With r2SCAN+rVV10, we obtain for a top Zr atom (originally bonded to already come out onto the surface, 6.4 Å from its site, and has 6 F) carrying 4 hfac (the surface has 4 F fewer) on fluorinated monoclinic ZrO2(-111), with 18.0 F per nm² (in a rebuilt form of the surface, 1.33 nm² cell) (remark: crowded by its periodic images; the surface has many rebuilt forms, and lower ones may exist; the surface is metastable, as it has a lower form) a Bader net atomic charge (NAC) of Zr of 2.82 e, a net Bader charge of all ligands of -2.79 e, an outward displacement of the Zr atom of 0.14 Å, a shortest Zr–surface bond length of 2.11 Å and a number of surface atoms still bonded to the Zr atom of 2. With PBE0-D3(BJ)//ωB97X-D3(BJ), we obtain for gaseous IrCp(CO) (name: carbonyl(cyclopentadienyl)iridium) (remark: not checked against measurements; a ground state's spin is unsure) a vertical IP of 7.18 eV, an adiabatic ionization energy of 6.94 eV, a vertical electron affinity of 1.28 eV and an adiabatic electron affinity (EA_a) of 1.56 eV.